Computed values

According to DFT-r2SCAN, FeGaNiO4 (P4_122) has a density of 5.75 g cm⁻³, an E_compound − E_competing phases of 37 meV/atom and a cohesive energy of 5.05 eV atom⁻¹.

Measurements on ZnO2 (Pa-3) find a density of 5.5 g/cm³ (298 K). According to DFT-r2SCAN, cubic zinc peroxide has a density of 5.59 g cm⁻³ and a cohesive energy of 3.27 eV atom⁻¹.

In experiments on AgCd2GaSe4 (orthorhombic wurtzite superstructure), the density is 5.763 g/cm³ (calculated from lattice parameters). At the r²SCAN+rVV10 level, AgCd2GaSe4 (I-42m) shows a density of 5.64 g cm⁻³, an E_compound − E_competing phases of 2 meV/atom and a cohesive energy of 3.07 eV atom⁻¹.

According to rev-vdW-DF2, BiS2 (C2/m) has a density of 6.30 g cm⁻³ and an E_compound − E_competing phases of 5 meV/atom.

According to PBE0, B16Ca7O48SnZr8 (R-3) has a density of 3.74 g cm⁻³ and an E_compound − E_competing phases of 23 meV/atom.

At the r²SCAN+U level, Y16VMo15O48 (P-1) shows a density of 6.21 g cm⁻³ and an E_compound − E_competing phases of 2 meV/atom.

At the DFT-r2SCAN level, C2MoU (Pnma) shows a density of 11.72 g cm⁻³, an E_compound − E_competing phases of -113 meV/atom, a cohesive energy of 6.96 eV atom⁻¹ and a density of states at the Fermi energy of 0.61 per eV per atom.

At the r²SCAN+rVV10 level, Mg12CTe8Se4 (P1) (no spin) shows a density of 3.74 g cm⁻³ and a cohesive energy of 3.32 eV atom⁻¹.